DFT results

When FeRu6P4 (space group P-6m2) is calculated with DFT-r2SCAN, the ρλ product along the least favorable axis is 47.4 ×10⁻¹⁶ Ω m².
We ran DFT-r2SCAN on tetragonal Mg2 Nb1 Pd9 (space group P4/mmm) and found that its ρλ product along the least favorable axis is 22.8 ×10⁻¹⁶ Ω m².
When Ca2PdGa10 (space group I4/mmm) is calculated with DFT-r2SCAN, the ρλ product along the least favorable axis is 39.9 ×10⁻¹⁶ Ω m².
When orthorhombic In1 Sr5 (space group Cmmm) is calculated with DFT-r2SCAN, the ρλ product along the least favorable axis is 78.0 ×10⁻¹⁶ Ω m².
We ran DFT-r2SCAN on hexagonal Al3 Ga2 Mg3 (space group P63/mmc) and found that its ρλ product along the least favorable axis is 23.6 ×10⁻¹⁶ Ω m².
We ran DFT-r2SCAN on tetragonal Ag4 Ca2 In1 Zn3 (space group P-4m2) and found that its ρλ product along the least favorable axis is 30.3 ×10⁻¹⁶ Ω m².
When monoclinic Mg3 N6 Nb1 Zr2 (space group C2/m) is calculated with DFT-r2SCAN, the ρλ product along the least favorable axis is 46.0 ×10⁻¹⁶ Ω m².
When orthorhombic Al1 Ge3 Ti6 (space group Cmcm) is calculated with DFT-r2SCAN, the ρλ product along the least favorable axis is 25.0 ×10⁻¹⁶ Ω m².
When tetragonal Ag4 Ca2 Ga3 Mg1 (space group P-4m2) is calculated with DFT-r2SCAN, the ρλ product along the least favorable axis is 14.2 ×10⁻¹⁶ Ω m².
When orthorhombic Pd5 Pt5 Sr2 (space group Pmmm) is calculated with DFT-r2SCAN, the ρλ product along the least favorable axis is 18.1 ×10⁻¹⁶ Ω m².
When tetragonal Ir1 Mn1 Zr2 (space group P4/mmm) is calculated with DFT-r2SCAN, the ρλ product along the least favorable axis is 105 ×10⁻¹⁶ Ω m².
We ran DFT-r2SCAN on tetragonal B4 Eu1 Ir4 (space group P42/n) and found that its ρλ product along the least favorable axis is 49.5 ×10⁻¹⁶ Ω m².